We ran r2SCAN ΔSCF on r2SCAN+rVV10 geometries on a surface O atom (bonded to 2 Si; 3.8 Å below the adsorbate-free surface's top heavy atom) beside reacted XeF2 (split into Xe (with no bond to the surface), CH3F (with CH3 from the slab, with no bond to the surface) and F (on Si)) on amorphous SiO$_2$ surface with Si-CH$_3$ species at an areal density of 4.1 nm⁻² (adsorbed at an areal density of 0.69/nm²) (remark: its lab check passed, but had no case like this; one small patch, and a learned potential made the glass; other products may be lower) and found that its core-level O 1s binding energy (from the vacuum level of the adsorbate-free surface, calibrated to one measured line) is 537.29 eV, its core-level O 1s binding-energy shift (relative to the substrate's own line) is -0.05 eV, its initial-state part of the O 1s shift (relative to the substrate's own line) is -0.02 eV and its final-state (screening) part of the O 1s shift (relative to the substrate's own line) is -0.03 eV.